Calculated properties

Si₂N₂O-covered Si(001), Si atom (bonded to 1 O at 1.66 Å, 1 N at 1.80 Å and 2 Si at 2.37 to 2.45 Å; 0.8 Å into the Si from the interface) in a stack by PBEsol ΔSCF on HSE06 geometries (remark: atoms' shifts narrowly missed their lab check; one small model of the interface; the frozen core made Si's shifts 12% too large in test molecules) => ΔBE(Si 2p) vs. the mean in the Si interior 1.78 eV, Si 2p binding energy shift without final-state screening, measured from the average line inside the silicon 1.30 eV, final-state screening component of the Si 2p XPS shift from the mean line in the bulk-like region of the Si 0.48 eV
In_i (within the layer) in free-standing single-layer InSe by r2SCAN+rVV10 (remark: the same atoms are lower as another defect; not checked against measurements) => binding energy of the free neutral atom to the sheet (positive if bound) 0.03 eV
O vacancy with added Cl near the amorphous HfO₂/amorphous In₃GaZn₂O₈ interface, 0.1 angstroms inside the HfO₂ (amorphous) from interface 1 by DFT-HSE06 (remark: one site in one model) => M_tot (spin) for charge state +1 0.00 μB, nearest-neighbour distance of the Cl atom (Cl–Zn), q = +1 2.339 Å, IAO atomic charge of Cl for the defect in charge state +1 -0.34 e
amorphous In-Ga-Zn oxide (In:Ga:Zn = 2:1:1), O atom (neighbours Zn at 1.99 Å (which has 4 O), In at 2.13 Å (4 O), In at 2.26 Å (6 O), In at 2.38 Å (5 O); 2.69 Å from the defect) at interstitial H (charge 0; as H on metal; nearest metals In at 1.9 Å, Ga at 2.5 Å, In at 3.0 Å, Zn at 3.2 Å and In at 3.3 Å) by DFT-r2SCAN (remark: a learned potential made the glass; the structure isn't a minimum in HSE06; this form is never the stable one in HSE06) => isotropic hyperfine interaction constant of the ¹⁷O nucleus -20.4 MHz, ¹⁷O hyperfine tensor eigenvalue closest to zero 6.6 MHz, ¹⁷O hyperfine tensor eigenvalue of second-largest magnitude 6.6 MHz, largest-magnitude ¹⁷O A-tensor principal component -74.6 MHz
AlF₃ + Si₂H₆ → Al(SiH₃)F₂ + SiH₃F silylation transition state in the gas phase, via the spin-singlet route by ωB97X-D3(BJ) => absolute value of the imaginary frequency 318 cm^-1, Al···Si separation in the additional bonding contact between the reactants 2.79 Å, bond order (Mayer) of the additional Al···Si bonding interaction between the reactants 0.20, net Hirshfeld charge on the first reactant moiety -0.18 e
reaction 2 Ni(CH2CHCH2)2(g) + SiH3CH3(g) → Ni2Si(s) + 7/2 CH3CHCH2(g) + 1/2 CH2CCH2(g) + CH3(g) by RPBE//rev-vdW-DF2 (remark: this method missed its lab check, putting depositions too far uphill) => ZPE-uncorrected reaction energy (electronic energies only) -1.97 eV, Gibbs reaction energy at 200 °C, all gases at 1 bar each -3.55 eV, Gibbs reaction energy at 300 °C, all gases at 1 bar each -3.89 eV, Gibbs reaction energy at 400 °C, all gases at 1 bar each -4.24 eV
face-centred cubic iridium with a clean, flat (211) surface, minimal surface repeat unit by DFT-r2SCAN => relaxation of the surface layer spacing d12 (positive if it expands) -9.1 %
zincite (ZnO), platinum atom occupying a zinc lattice site (Pt_{Zn}), charge +1, spin 1/2, about Cs symmetry, nucleus: Zn with 4 O at 1.95 to 2.03 Å, 3.07 Å from the atom with the most spin by DFT-HSE06 (remark: rough, as it's sensitive to the k-mesh; the isotropic part lacks core polarization) => isotropic part of the zinc-67 hyperfine coupling -5.20 MHz, ⁶⁷Zn anisotropic hyperfine constant b (A∥ = a + 2b) 0.16 MHz